First-principles data

With DFT-PBEsol, we obtain for a single molybdenum adatom on the (111) surface of iridium with quarter-monolayer carbon coverage (remark: not checked against measurements; the added element's arrangement is assumed) a minimum activation energy for surface diffusion by hopping of 1.843 eV.
Calculations on one Ni adatom on strained Rh(111) (εxx = εyy = +1.5%) with RPBE (remark: not checked against measurements) yield a minimum activation energy for surface diffusion by hopping of 0.153 eV.
Calculations on a single Ni adatom on Ag(100) with r2SCAN+rVV10 (remark: this method missed its lab check on barriers) yield a minimum activation energy for surface diffusion by hopping of 0.743 eV and an exchange diffusion barrier with a surface atom of 0.483 eV.
Calculations on one Pt adatom on strained Mo(110) (εxx = εyy = +1.5%) with DFT-PBEsol (remark: not checked against measurements) yield a minimum activation energy for surface diffusion by hopping of 0.579 eV.